DFT results

Crystal; Space group; System; Method; Remark; Result
CaMgSn2P4O16; C2/m; -; MACE-MPA-0 (machine-learned potential); -; bulk modulus B 67 GPa
D019 SnTi3; P6_3/mmc; -; r²SCAN-L; doubtful: it includes the strain energy of another functional's geometry; ΔH_f -0.28 eV/atom
cubic BiAuTe(001); P2_13; 6.9 Å film; r2SCAN; -; E_surf 0.22 J m⁻²
TiPd8; I4/mmm; (001) surface, 5.8 Å film; MEAM (force field); -; E_surf 2.03 J m⁻²